Computed values

hydroxylated α-cristobalite SiO2(101) (single silanols, 4.9 OH/nm²), C atom (in C5H14InO; bonded to 3 H and In; one of 2 alike) of reacted InMe2(OiPr) (turned into C5H14InO (with H from the slab, on O)), adsorption density 0.61 nm⁻²; HSE06 ΔSCF on r2SCAN+rVV10 geometries (remark: not checked against measurements; other products may be lower); core-level C 1s binding-energy shift (relative to C bonded to 3 H and In in gaseous InMe2(OiPr)): -0.26 eV
hydroxylated α-Al2O3(0001), with 15.3 bridging OH per nm², C atom (in C6H17HfN2O; bonded to 3 H and N; one of 2 alike) of the adsorbed product of the step O-Hf(NEtMe)3* + H2O → O-Hf(NEtMe)2(OH)* + HNEtMe (earlier: Hf(NEtMe)4 binds at O-H and loses NEtMe as HNEtMe), coverage 0.73 per nm²; PBEsol ΔSCF on r2SCAN+rVV10 geometries (remark: not checked against measurements; the product may have lower forms); core-level C 1s binding-energy shift (relative to C bonded to 3 H and N in gaseous Hf(NEtMe)4, a mean over 4 such atoms): -1.31 eV
clean monoclinic HfO2(001) surface, C atom (bonded to 3 F and C; C-F 1.31 to 1.43 Å, C-C 1.54 Å) of intact adsorbed hexafluoroacetylacetone (enol), adsorption density 0.95 nm⁻²; HSE06 ΔSCF on r2SCAN+rVV10 geometries (remark: not checked against measurements; the surface is metastable, as it has a lower form; at best metastable, as a reacted form is lower; a bond of the surface opens; less sure, as electrons probably drifted into a level that the hole pulls down); core-level C 1s binding-energy shift (relative to C bonded to 3 F and C in gaseous Hhfac, 1.34, 1.34, 1.34 and 1.52 Å from its heavy neighbours): -0.87 eV